Simulation summary

crystal  symmetry  case  method  remark  result  experiment
Ba2ZrTiO6  Fm-3m  at 20 GPa  rigid-ion Morse (force field)  -  atomic volume 12 Å^3/atom  -
KTaO3  Pm-3m  -2% biaxial strain in the (001) plane  PBE  -  strain energy Es 16.76 meV/atom; average in-plane normal stress (+ tensile, − compressive) -10.46 GPa  -
MoReS4  Cm  -  PBE+D3(BJ)  -  lattice parameter a 12.15 Å; cell length b 3.119 Å; c-axis lattice parameter 5.461 Å; theoretical density 6.662 g/cc; mean distance to the closest neighbouring atom 2.386 Å; interaxial angle β in the conventional cell 98.72 degrees  -
B2 RbCl  -  uniaxial [110] strain of +2.4%  PBEsol  -  theoretical density 3.379 g/cc; mean distance to the closest neighbouring atom 3.340 Å; smallest first-neighbour distance of chlorine 3.340 Å; longest center-to-vertex distance in the Cl coordination polyhedron 3.420 Å; average Poisson strain -0.624 %  unstrained RbCl (phase not stated): density 2.8346 g/cm³ (single crystal, 181 K)
cubic MnRbF3  -  -  PET-OMat-S (machine-learned potential)  -  atomic volume 16 Å^3/atom  -
TiO2  P3221, no. 154  -  PBE  doubtful  wavenumber of the lowest-lying optical phonon at the Brillouin zone centre (negative if imaginary) 17.83 1/cm  -
BiSbSe4  P-6m2  -  SCAN  doubtful: it includes the strain energy of another functional's geometry  ΔHf 0.1 eV/atom  -
PbAgAu4La2  R-3m, no. 166  -  PBE  -  theoretical density 11.99 g/cc; mean distance to the closest neighbouring atom 3.065 Å; lattice parameter a 5.125 Å; c-axis lattice parameter 25.21 Å; mean bond length between the Pb site and its 2 nearest neighbours 3.186 Å  -
MgSn5O6  P4mm, no. 99  under biaxial strain of +0.75% in the (001) plane  SCAN  -  direction-averaged hole mass mh (harmonic mean) 1.387 m₀  -
InSbTe3  Cc, no. 9  -  PET-OMAD-S (machine-learned potential)  -  ΔHf -0.1 eV/atom  -
MgCdTe2  R3m  +1.5% biaxial strain in the (0001) plane  HSE06  -  calculated energy band gap 2.0 eV  -
NiSbO3  P4mm, no. 99  -  LDA  -  density of states within about 0.4 eV of the Fermi energy 0.424 states/eV per atom  -